Calculated properties

MgMoO4 (Cmcm) | r²SCAN | strongest infrared line: 773 cm-1 | strongest infrared line's intensity: 925 km/mol | total infrared intensity: 3822 km/mol | highest polar longitudinal frequency: 1010 cm-1
CaHfIrO6 (P-31c) | r²SCAN and HSE06 | strongest infrared line: 422 cm-1 | strongest infrared line's intensity: 4802 km/mol | total infrared intensity: 10465 km/mol | highest polar longitudinal frequency: 717 cm-1
Mg2CdTe3 (Cc) | r²SCAN+rVV10 and r²SCAN | strongest infrared line: 245 cm-1 | strongest infrared line's intensity: 272 km/mol | total infrared intensity: 1285 km/mol | highest polar longitudinal frequency: 281 cm-1
TaSb3O8 (Pc) | r²SCAN | strongest infrared line: 310 cm-1 | strongest infrared line's intensity: 1487 km/mol | total infrared intensity: 15545 km/mol | highest polar longitudinal frequency: 883 cm-1
BaAg2SiF8 (P2/m) | r²SCAN | strongest infrared line: 718 cm-1 | strongest infrared line's intensity: 754 km/mol | total infrared intensity: 3347 km/mol | highest polar longitudinal frequency: 783 cm-1
YAgSnS4 (Imma) | r²SCAN | strongest infrared line: 198 cm-1 | strongest infrared line's intensity: 706 km/mol | total infrared intensity: 2812 km/mol | highest polar longitudinal frequency: 330 cm-1
ScNiAs (F-43m) | r²SCAN | strongest infrared line: 267 cm-1 | strongest infrared line's intensity: 549 km/mol | total infrared intensity: 669 km/mol | highest polar longitudinal frequency: 290 cm-1
Zn2P2S6 (C2/m) | r²SCAN+rVV10 and r²SCAN | strongest infrared line: 565 cm-1 | strongest infrared line's intensity: 1018 km/mol | total infrared intensity: 3474 km/mol | highest polar longitudinal frequency: 600 cm-1